DFT results

- strontium monoxide (space group Fm-3m, no. 225), on the lattice of BaO: r²SCAN directional harmonic mean hole mass ⟨1/m_h*⟩⁻¹ 0.969 m₀
- trigonal K1.5Na0.5CrO4, +2% biaxial strain in the (10-10) plane: GGA-PBEsol (remark: doubtful) directional harmonic mean hole mass ⟨1/m_h*⟩⁻¹ 3.415 m₀
- AgRbO (space group I4/mmm, no. 139), on the lattice of CsAgO: LDA (remark: doubtful) directional harmonic mean hole mass ⟨1/m_h*⟩⁻¹ 3.376 m₀
- ordered AlSb0.5As0.5 (space group P-4m2, no. 115): PW91 directional harmonic mean hole mass ⟨1/m_h*⟩⁻¹ 0.175 m₀
- pyrargyrite Ag3SbS3 (space group R3c), -2.4% biaxial strain in the (0001) plane: PW91 directional harmonic mean hole mass ⟨1/m_h*⟩⁻¹ 0.450 m₀
- LiAg2Cl2Br (space group P3m1, no. 156), +3% biaxial strain in the (0001) plane: GLLB-SC (remark: doubtful) directional harmonic mean hole mass ⟨1/m_h*⟩⁻¹ 1.303 m₀
- lanthanum scandium oxide (space group Pmm2, no. 25): GGA-PBE (remark: doubtful) directional harmonic mean hole mass ⟨1/m_h*⟩⁻¹ 1.175 m₀
- WSnO5 (space group I4mm, no. 107): GGA-PBE (remark: doubtful) directional harmonic mean hole mass ⟨1/m_h*⟩⁻¹ 1.544 m₀
- ZnSnTe2 (space group Pmn21, no. 31): LAK directional harmonic mean hole mass ⟨1/m_h*⟩⁻¹ 0.262 m₀
- ordered LiTa0.5Nb0.5O3 (space group R-3, no. 148): GGA-PBEsol directional harmonic mean hole mass ⟨1/m_h*⟩⁻¹ 1.803 m₀, isotropic shear modulus μ (Hill approximation) 99.42 GPa, VRH Young's modulus 243.9 GPa, C11 270.5 GPa, C12 51.87 GPa
- cubic BaZrO3 (space group Pm-3m), +2.25% shear strain between [001] and [110]: optB88-vdW directional harmonic mean hole mass ⟨1/m_h*⟩⁻¹ 1.234 m₀, E_strain 2.115 meV per atom, shear component of the stress tensor 1.993 GPa
- La2YLuO6 (space group P3m1): GGA-PBE (remark: doubtful) directional harmonic mean hole mass ⟨1/m_h*⟩⁻¹ 3.972 m₀